We ran HSE06 on an aluminum–silicon defect pair (Al_Hf–Si_Hf) in monoclinic HfO₂ (charge 0, spin 1/2, about C1 symmetry, nucleus: Hf with 7 O at 2.03 to 2.32 Å, 2.14 Å from the atom with the most spin) (remark: a lower, rearranged state exists; the isotropic part lacks core polarization) and found that its ¹⁷⁷Hf isotropic hyperfine parameter a_iso is -13.7 MHz and its ¹⁷⁷Hf dipolar HFC A_dip (A∥ = A_iso + 2A_dip) is -0.35 MHz.